Calculated properties

Al8SbAs7 (No. 216), Ba_Al center, ordered alloy, 16e site, 4 As neighbours at a mean 2.48 Å by HSE (remark: a further charge may be stable; not checked against measurements) → most positive stable charge 0.00 e, lower limit of the stable charge states -1 e
galena (PbS), Mo_Pb center by r2SCAN+rVV10 with HSE06 band edges (remark: a charge may not be stable; a further charge may be stable; this method missed its lab check) → most positive stable charge 4 e
Ge4Se3S (No. 2), Ti_Ge center, ordered alloy, Wyckoff 2i, site coordination 1 S + 2 Se, d_avg = 2.53 Å by r2SCAN+rVV10 with HSE06 band edges (remark: this method missed its lab check) → most positive stable charge 1 e, lower limit of the stable charge states -1 e
AlGaSb2 (No. 115), Pd_Al center, ordered phase of the alloy by DD-RSH-CAM (remark: a further charge may be stable) → most positive stable charge 0.00 e, lower limit of the stable charge states -2 e
ferroelectric LiTaO3 (R3c), Fe on Ta's site by DD-RSH-CAM (remark: the carriers may be the host's own; a charge may not be stable; a further charge may be stable; this method missed its lab check) → most positive stable charge 5 e
ZnMgSe2 (No. 115), Cr_Mg center, ordered phase of the alloy by r2SCAN+rVV10 with HSE06 band edges (remark: a charge may not be stable; this method missed its lab check) → most positive stable charge 2 e
HfSiO4 (I41/amd), N on O's site by DD-RSH-CAM (remark: a further charge may be stable; the carriers may be the host's own; a charge may not be stable; this method missed its lab check) → most positive stable charge 5 e
AlIn3As4 (No. 215), Rh_Al center, ordered phase of the alloy by DD-RSH-CAM (remark: a charge may not be stable) → most positive stable charge 2 e
ZnMgO2 (No. 26), Er_Zn center, ordered phase of the alloy by r2SCAN with HSE06 band edges (remark: a further charge may be stable; this method missed its lab check) → most positive stable charge 1 e, lower limit of the stable charge states 0.00 e
Al2SbAs (No. 115), Cu_i center, ordered phase of the alloy by DD-RSH-CAM (remark: a lower state may be missing; this method missed its lab check) → most positive stable charge 1 e, lower limit of the stable charge states 0.00 e
cubic ZnS, As_Zn center by r2SCAN with HSE06 band edges (remark: a charge may not be stable) → most positive stable charge 3 e
MgZn7Se8 (F-43m), Li on Mg's site, an ordered alloy by r2SCAN with HSE06 band edges (remark: this method missed its lab check) → most positive stable charge 0.00 e, lower limit of the stable charge states -1 e
Al3InAs4 (No. 215), I_As center, ordered phase of the alloy by DD-RSH-CAM (remark: a further charge may be stable) → most positive stable charge 2 e, lower limit of the stable charge states 0.00 e
w-InN, Rh_In center by r2SCAN with HSE06 band edges (remark: this method missed its lab check) → most positive stable charge 2 e, lower limit of the stable charge states 0.00 e
BN (No. 216), Mn_B center by DD-RSH-CAM (remark: this method missed its lab check) → most positive stable charge 2 e, lower limit of the stable charge states -1 e
greenockite (CdS), Sc_Cd center by r2SCAN+rVV10 with HSE06 band edges (remark: this method missed its lab check) → most positive stable charge 1 e, lower limit of the stable charge states 0.00 e
monoclinic ZrO2, Sn_Zr center by HSE (remark: a further charge may be stable) → most positive stable charge 0.00 e, lower limit of the stable charge states -2 e
Cu2O (No. 224), Ag_i center by HSE (remark: a lower state may be missing; a further charge may be stable; this method missed its lab check) → most positive stable charge 1 e, lower limit of the stable charge states 0.00 e
zircon-type ZrSiO4, Mn_Si center by HSE (remark: a charge may not be stable; this method missed its lab check) → most positive stable charge 2 e
AlGa7As8 (No. 216), Ta_Al center, ordered phase of the alloy by r2SCAN with HSE06 band edges (remark: a charge may not be stable; a further charge may be stable) → most positive stable charge 2 e
ZrHfO4 (No. 2), As_O center, at the 2i position of the ordered alloy, a site surrounded by 1 Hf, 2 Zr and 1 O atoms at 2.20 Å on average by r2SCAN with HSE06 band edges (remark: a further charge may be stable; this method missed its lab check) → most positive stable charge 7 e
Zn4SeS3 (P-43m), interstitial P, an ordered alloy by HSE (remark: a lower state may be missing; a further charge may be stable; this method missed its lab check) → most positive stable charge 3 e, lower limit of the stable charge states -1 e
cubic perovskite TiSrO3, Rh_Ti center by r2SCAN with HSE06 band edges (remark: a further charge may be stable) → most positive stable charge 2 e, lower limit of the stable charge states -1 e
AlGa3P4 (No. 215), Sb_Ga center, ordered phase of the alloy by HSE (remark: a further charge may be stable) → most positive stable charge 2 e, lower limit of the stable charge states 0.00 e
monoclinic HfO2, Cu_Hf center by HSE (remark: a further charge may be stable; this method missed its lab check) → most positive stable charge 2 e
CdMg3Te4 (No. 215), Ru_i center, ordered phase of the alloy by r2SCAN+rVV10 with HSE06 band edges (remark: a lower state may be missing; a further charge may be stable) → most positive stable charge 2 e, lower limit of the stable charge states -1 e
rock-salt PbSe, I_Se center by r2SCAN+rVV10 with HSE06 band edges (remark: a further charge may be stable; this method missed its lab check) → most positive stable charge 1 e, lower limit of the stable charge states 0.00 e
BiSbTe3 (No. 10), B_Te center, ordered alloy, 2n site, 1 Sb + 2 Bi nearest neighbours at a mean 3.04 Å by r2SCAN+rVV10 with HSE06 band edges (remark: a further charge may be stable; a charge may not be stable; this method missed its lab check) → most positive stable charge -1 e, lower limit of the stable charge states -3 e
rhombohedral Bi2Te3, Mn_Bi center by DD-RSH-CAM (remark: a further charge may be stable; this method missed its lab check) → most positive stable charge 0.00 e, lower limit of the stable charge states -1 e
tetragonal TiPbO3 (No. 99), Mn_Ti center by r2SCAN with HSE06 band edges (remark: a charge may not be stable; this method missed its lab check) → most positive stable charge 1 e
hexagonal CdSe, K_i center by DD-RSH-CAM (remark: a lower state may be missing; this method missed its lab check) → most positive stable charge 1 e, lower limit of the stable charge states 0.00 e
cubic Sc2O3 (Ia-3), interstitial Pd by r2SCAN with HSE06 band edges (remark: a further charge may be stable; a lower state may be missing) → most positive stable charge 4 e, lower limit of the stable charge states 0.00 e